Computed values

When rhombohedral NaInSe2 (R-3m) is calculated with AMSET without the carriers' screening of phonons (r2SCAN's bands fitted to HSE06's, with spin-orbit coupling), the electron mobility at 600 K (AMSET) is 21 cm²/(V s), the n-type PF_max at 600 K calculated with AMSET is 9.5 μW/(cm K²), the Seebeck coefficient calculated with AMSET at 600 K and an electron concentration of 10¹⁹ cm⁻³ is -349 μV/K, the zT_max (n-type, 600 K, assumed κ_lat) is 0.39, the AMSET-calculated n-type mobility at 600 K along the axis with the second-highest mobility is 24 cm²/(V s) and the 1/τ_POP (electrons, pure crystal, 600 K) is 225.4 per ps.

When MoNi4 (I4/m) is calculated with r2SCAN, the electrical resistivity of a square nanowire 8 nm wide at 300 K (r2SCAN, with any SOC correction) is 36.8 uOhm cm, the electron momentum relaxation time at 300 K (Drude model) is 13.5 fs, the phonon-limited resistivity at 77 K from the Ziman formula (r2SCAN, including any spin-orbit correction) is 3.77 uOhm cm, the intraband plasma energy at the r2SCAN level is 3.29 eV, the phonon-limited TCR at 300 K (r2SCAN, including any SOC correction) is 0.381 % per K and the resistivity anisotropy ρ_max/ρ_min (r2SCAN, with any spin-orbit correction) is 1.46.

When Mg3IrO6 (R-3) is calculated with Meep, on r2SCAN with the gap of HSE06, the WGP extinction ratio at 248 nm is 2.1 dB and the transmission of the wire grid at 248 nm is 67 %.

When rhombohedral InSnO2 (R-3m) is calculated with Ziman's formula (on r2SCAN's electron-phonon coupling, with PBEsol's spin-orbit correction), the phonon-limited TCR at 300 K (r2SCAN, including any SOC correction) is 0.355 % per K.

When PtTe2 (P-3m1) is calculated with the Boltzmann equation for a metal (r2SCAN, scaled by Ziman's formula, with PBEsol's spin-orbit correction), the phonon-limited resistivity at 77 K from the Ziman formula (r2SCAN, including any spin-orbit correction) is 7.27 uOhm cm.

When trigonal Dy2O2S (dysprosium oxysulfide) (P-3m1) is calculated with r2SCANh, the low-frequency dielectric constant is 12.6.

When the (21-31) surface of HoIr3Ge7 (R-3c) is calculated with r2SCAN+rVV10 (remark: perhaps lowered by a distortion), the surface formation energy is 1.56 J/m2.

When rhombohedral Ce3VO6 (R-3) is calculated with r2SCAN, the mean atomic volume is 15.0 A^3/atom.

When hexagonal Ni2Mo3O8 (P6_3mc) is calculated with r2SCAN+U with the gap of HSE06, with independent particles, the imaginary refractive index k of the film at 365 nm is 0.37 and the n_film(365 nm) is 3.32.

We ran r2SCAN on Y2PtSe (P63/mmc) and found that its formation enthalpy is -1.61 eV/atom.

We ran r2SCAN on tetragonal CrTi4N5 (I4/mmm) and found that its site magnetic moment (max.) is 2.29 μB, its magnetisation μ0M is 0.29 T, its spin polarization ratio at the Fermi energy (absolute value) is 17 % and its magnetic energy difference ΔE = E_other − EFM (lowest-energy other order) is 6 meV per magnetic atom.

When PbB4O7 (Pmn21) is calculated with HSE06, the formation enthalpy is -2.33 eV/atom. In experiments on PbB4O7 (Pmn21), the formation enthalpy is -2858 kJ/mol (298 K).

We ran HSE06 on hexagonal La2O3 (P-3m1) (temperature: 300) and found that its lattice thermal conductivity along the c axis at 300 K (BTE, HSE06) is 3.09 W/m-K.

When monoclinic Ge3Te4 (C2/m) is calculated with r2SCAN, the G-modulus is 10 GPa and the E-modulus is 26 GPa.

When monoclinic InGa2Te3 (C2/m) is calculated with r2SCAN+rVV10, the κL along the highest-κ direction at 300 K (r2SCAN, BTE) is 7.65 W/m-K.

When monoclinic TiNb2C3 (C2/m) is calculated with phonons alone in r2SCAN, at 300 K, the electronic mean free path ℓ at T = 300 K from r²SCAN, with any spin–orbit coupling correction included is 4.6 nm and the resistivity due to electron-phonon scattering at 300 K is 22.86 uOhm cm.